Calculated properties

[DD-r2SCAN] hexagonal La2O3 (space group P-3m1), aluminum substituting for lanthanum neighboring zirconium substituting for lanthanum (AlLa–ZrLa), in its lowest form at each charge (remark: not checked against measurements): relaxation volume (charge +1, Fermi level at the valence band top) = -10.4 Å³, relaxation volume (charge +1, Fermi level at the conduction band bottom) = -9.9 Å³, slope of the formation energy with tensile biaxial strain in the (001) plane (charge +1, Fermi level at the valence band top) = 419 meV/%, slope of the formation energy with tensile strain under uniaxial stress along [100] (charge +1, Fermi level at the valence band top, minimum over orientations) = 70 meV/%, slope of the formation energy with tensile strain under uniaxial stress along [100] (charge +1, Fermi level at the valence band top, maximum over orientations) = 88 meV/%
[PBEsol (partly with r2SCAN force constants) + T-matrix and Boltzmann transport] 3C-SiC (space group F-43m), interstitial P, charge +1, no free-carrier scattering (remark: the same calculation in r2SCAN missed its lab check on dopants that give free carriers; the defect's scattering is probably a little low; may not be converged in the phonon mesh; from a small supercell, whose images affect the defect strongly): lattice thermal conductivity at 300 K (1e17 defects/cm³) = 480 W/(m K), lattice thermal conductivity at 300 K (1e18 defects/cm³) = 456 W/(m K), lattice thermal conductivity at 300 K (1e19 defects/cm³) = 343 W/(m K), lattice thermal conductivity at 300 K (1e20 defects/cm³) = 173 W/(m K)
[PBEsol] Ta at the Σ19(331)[1-10] STGB in fcc Cu, one solute atom per 1.11 nm² (remark: the same calculation in r2SCAN missed its lab check): segregation energy from a substitutional site in bulk Cu (negative if bound) (most stable site) = -0.53 eV
[DD-PBE0 on HSE06 geometries] 2H-AlN, osmium substituting for aluminum (OsAl), charge +2, spin 1/2, about Cs symmetry, nucleus: Al with 4 N at 1.86 to 1.95 Å, 3.24 Å from the atom with the most spin, mean of 2 alike: quadrupole coupling eQVzz/h of ²⁷Al = 7.05 MHz, net spin on the atom (in its Voronoi cell) = 0.004 electrons
[r2SCAN on HSE06 geometries] rutile TiO2, vanadium substituting for titanium, charge -1, spin 1, about D2h symmetry, nucleus: O with 2 Ti at 1.91 to 1.93 Å and 1 V at 2.00 Å, 2.0 Å from the atom with the most spin, mean of 2 alike: quadrupole coupling eQVzz/h of ¹⁷O = -1.42 MHz, net spin on the atom (in its Voronoi cell) = 0.002 electrons
[r2SCAN+rVV10] non-crystalline CaMgSi2O6, one Ar atom, at one cell's bottleneck, in a ring of 1 Ca, 2 Mg, 3 Si and 6 O atoms, centred 1.97 Å from the nearest atom of the undisturbed glass, closest contact Ar to O 2.52 Å (remark: not checked against measurements; a learned potential made the glass; bonds of the glass change): barrier to permeation (highest point of the easiest path through the glass, relative to the free gas) = 2.41 eV, barrier to diffusion (highest point of the easiest path through the glass, relative to the lowest site) = 2.60 eV, zero-point correction to the barrier to permeation = 0.03 eV
[ωB97M-V//ωB97X-D3(BJ)] pre-reactive complex for the protonolysis reaction MoCl4F + HF → MoCl3F2 + HCl in the gas phase, doublet (remark: not checked against measurements): enthalpy at 298 K relative to the separated reactants = -21.5 kJ/mol
[r2SCAN on HSE06 geometries] orthorhombic HfO2 (space group Pca2_1), tantalum substituting for hafnium neighboring hydrogen in an interstitial position (Ta_Hf–H_i), charge -3, spin 1/2, about C1 symmetry, nucleus: Hf with 8 O at 2.03 to 2.61 Å, 3.65 Å from the atom with the most spin (remark: hardly checked against measurements for such a metal; the electron may be partly the host's own; the isotropic part lacks core polarization): isotropic ¹⁷⁷Hf hyperfine coupling a = 17.6 MHz, axial ¹⁷⁷Hf hyperfine coupling b (A∥ = a + 2b) = 0.42 MHz